Simulation summary

[DFT (r2SCAN)] (103)[010] symmetrical tilt grain boundary in C11b WSi2 (remark: not checked against measurements): work of separation, W_sep = 4.23 J m⁻²
[RPBE] the fcc Ir(001) / 6.8 O atoms per nm² / fcc Ir(001) junction, listed from the bottom up, close-packed rows parallel (remark: the same calculation in r2SCAN missed its lab check; an idealized interface): work of separation for the easiest cleavage plane = 2.63 J m⁻²
[DFT (r2SCAN)] Σ15 (5-12)[11-2] symmetric tilt grain boundary in L12 Al3Sc (remark: not checked against measurements): work of separation, W_sep = 2.15 J m⁻²
[DFT (r2SCAN)] Σ3 (110) twist grain boundary in bcc W (remark: not checked against measurements): work of separation, W_sep = 6.17 J m⁻²
[DFT (r2SCAN)] Σ = 13 (431) symmetrical tilt boundary about [-111] in b.c.c. molybdenum (remark: not checked against measurements): work of separation, W_sep = 4.53 J m⁻²
[DFT (PBEsol)] face-centred cubic Rh(111) / Cl / face-centred cubic Rh(111) stack with Cl at 3.6 × 10¹⁴ cm⁻², layers listed bottom to top, parallel close-packed rows, the two electrodes aligned (remark: the same calculation in r2SCAN missed its lab check; an idealized interface): work of separation for the easiest cleavage plane = 2.99 J m⁻²
[DFT (PBEsol)] face-centred cubic Cu(111) / N / face-centred cubic Cu(111) stack with N at 12 × 10¹⁴ cm⁻², listed from the bottom up, close-packed rows parallel, the two leads twinned (remark: the same calculation in r2SCAN missed its lab check; an idealized interface; the parted faces rebuild; a lower structure may exist): work of separation for the easiest cleavage plane = 1.77 J m⁻²
[RPBE] the (212) twin boundary in MnP-type NiSi (remark: not checked against measurements): work of separation, W_sep = 2.25 J m⁻²
[RPBE] Σ3 (111)[1-10] symmetric tilt grain boundary in rock-salt ZrN (remark: not checked against measurements): work of separation, W_sep = 4.73 J m⁻²
[RPBE] the Σ3 (111)[1-10] symmetric tilt grain boundary in rock-salt TiN (remark: not checked against measurements): work of separation, W_sep = 5.56 J m⁻²
[DFT (PBEsol)] Σ33 (225)[1-10] symmetric tilt grain boundary in rock-salt MgO (remark: not checked against measurements): work of separation, W_sep = 2.14 J m⁻²
[DFT (r2SCAN)] the Σ11 (554)/(-1-18)[1-10] asymmetric tilt grain boundary in bcc Nb (remark: not checked against measurements): work of separation, W_sep = 3.82 J m⁻²
[RPBE] Σ59(7-13)[11-2] symmetric tilt GB in fcc Ag (remark: not checked against measurements): work of separation, W_sep = 0.91 J m⁻²
[RPBE] the Σ51 (551)[1-10] symmetric tilt grain boundary in rock-salt HfN (remark: not checked against measurements; a lower structure may exist): work of separation, W_sep = 2.60 J m⁻²
[DFT (r2SCAN)] Mo(110)/Cu(111) (bcc/fcc) contact with an interlayer of 28.4 O atoms per nm², stack order bottom → top, 11:14 coincidence-lattice match, strained by at most 1.7%, twist angle 4° between consecutive crystals' close-packed rows (remark: this method missed its lab check; an idealized interface; the parted faces rebuild): work of separation for the easiest cleavage plane = 0.57 J m⁻²
[DFT (PBEsol)] Σ5 (210)[001] symmetric tilt grain boundary in diamond-cubic Si (remark: not checked against measurements): work of separation, W_sep = 2.79 J m⁻²
[DFT (PBEsol)] Σ73 (981)[-111] symmetric tilt grain boundary in fcc Al (remark: not checked against measurements; a lower structure may exist; the work of separation may be too high; may not be converged; may depend on the cell's size): work of separation, W_sep = 1.98 J m⁻²
[DFT (PBEsol)] C11b MoSi2 (213) twin boundary (remark: not checked against measurements): work of separation, W_sep = 4.40 J m⁻²
[DFT (PBEsol)] Σ5 (110)/(7-10)[001] asymmetric tilt grain boundary in bcc Ta (remark: not checked against measurements; may depend on the cell's size): work of separation, W_sep = 3.85 J m⁻²
[DFT (PBEsol)] Σ3 [1-10] (11-1)/(-1-15) asymmetric tilt boundary in CsCl-type RuAl (remark: not checked against measurements): work of separation, W_sep = 4.64 J m⁻²
[RPBE] the Σ83 (119)[1-10] symmetric tilt grain boundary in rock-salt TiC (remark: not checked against measurements; a lower structure may exist): work of separation, W_sep = 1.77 J m⁻²
[RPBE] IrAl(110)/C/IrAl(110) sandwich (CsCl-type IrAl, 7.9 C atoms per nm²), sequence from the lowest layer up, close-packed atomic rows parallel to each other (remark: the same calculation in r2SCAN missed its lab check; an idealized interface; the parted faces rebuild; a lower structure may exist): work of separation for the easiest cleavage plane = 2.31 J m⁻²
[DFT (r2SCAN)] hcp Ru(0001) / hcp Ru(0001) interface with 3.5 S atoms per nm² inserted, sequence from the lowest layer up, close-packed atomic rows parallel to each other (remark: this method missed its lab check; an idealized interface; the parted faces rebuild): work of separation for the easiest cleavage plane = 4.16 J m⁻²
[DFT (PBEsol)] Σ5 (210)[001] symmetric tilt grain boundary in β-Sn (remark: not checked against measurements): work of separation, W_sep = 1.00 J m⁻²
[DFT (PBEsol)] (-111)-oriented twin boundary within monoclinic HfO2 (remark: not checked against measurements): work of separation, W_sep = 1.47 J m⁻²
[RPBE] Σ3 [1-10] (22-1)/(001) asymmetric tilt boundary in CsCl-type NiAl (remark: not checked against measurements): work of separation, W_sep = 3.13 J m⁻²
[DFT (PBEsol)] C40 NbSi2(0001)/O/C40 NbSi2(0001) junction with 3.3 O atoms/nm², sequence from the lowest layer up, close-packed atomic rows parallel to each other (remark: the same calculation in r2SCAN missed its lab check; an idealized interface; the parted faces rebuild; a lower structure may exist): work of separation for the easiest cleavage plane = 3.47 J m⁻²
[DFT (PBEsol)] asymmetric Σ3 (110)//(114) tilt boundary about [1-10] in BCC Fe (remark: not checked against measurements; a lower structure may exist; the boundary has opposed moments; the cleaved cell has opposed moments): work of separation, W_sep = 4.50 J m⁻²
[RPBE] (22-43) twin–matrix interface in WC-type WC (remark: not checked against measurements): work of separation, W_sep = 3.73 J m⁻²
[RPBE] (43-73)-twin boundary in WC-prototype TaN (remark: not checked against measurements): work of separation, W_sep = 3.35 J m⁻²
[RPBE] Σ29 (520)[001] symmetric tilt grain boundary in CsCl-type RhAl (remark: not checked against measurements): work of separation, W_sep = 2.68 J m⁻²
[RPBE] (110)-oriented θ-CuAl2 (Al-terminated)–H–θ-CuAl2 (Al2-terminated) sandwich with 8.2 interlayer atoms per nm², sequence from the lowest layer up, close-packed atomic rows parallel to each other (remark: the same calculation in r2SCAN missed its lab check; an idealized interface): work of separation for the easiest cleavage plane = 1.28 J m⁻²